Simulation summary

DD-PBE0 on HSE06 geometries predicts that the (Sn_Ga–N_As) defect complex in zinc-blende gallium monoarsenide (charge 0, spin 1/2, about C3v symmetry, nucleus: Ga with 4 As at 2.45 to 2.47 Å, 5.95 Å from the atom with the most spin, mean of 3 alike) (remark: a mean over unlike nuclei or directions) has a net spin on the atom (in its Voronoi cell) of 0.006 electrons.
HSE06 predicts that the (Co_i–In_Si) defect complex in diamond cubic elemental silicon [Fd-3m] (charge 0, spin 1, about C3v symmetry, nucleus: Si with 3 Si at 2.33 to 2.34 Å, 1 In at 2.59 Å and 1 Co at 2.80 Å, 2.8 Å from the atom with the most spin, mean of 3 alike) has a net spin on the atom (in its Voronoi cell) of 0.004 electrons, a net s spin on the atom (in its PAW sphere) of 0.003 electrons, a net p spin on the atom (in its PAW sphere) of -0.001 electrons and a net d spin on the atom (in its PAW sphere) of 0.001 electrons.
HSE06 predicts that the (V_O–B_Si) defect complex in zircon-type hafnium(IV) silicate (charge 0, spin 1/2, about Cs symmetry, nucleus: Hf with 7 O at 2.10 to 2.29 Å, 3.61 Å from the atom with the most spin) has a net spin on the atom (in its Voronoi cell) of 0.263 electrons, a net s spin on the atom (in its PAW sphere) of 0.003 electrons, a net p spin on the atom (in its PAW sphere) of 0.006 electrons and a net d spin on the atom (in its PAW sphere) of 0.162 electrons.
HSE06 gives Ba on Hf's site next to Ba on Hf's site in monoclinic HfO2 [P21/c] (charge -1, spin 1/2, about C1 symmetry, nucleus: Hf with 7 O at 2.01 to 2.28 Å, 2.01 Å from the atom with the most spin) (remark: this charge is never the stable one) a net spin on the atom (in its Voronoi cell) of -0.019 electrons, a net s spin on the atom (in its PAW sphere) of -0.001 electrons, a net p spin on the atom (in its PAW sphere) of -0.001 electrons and a net d spin on the atom (in its PAW sphere) of -0.019 electrons.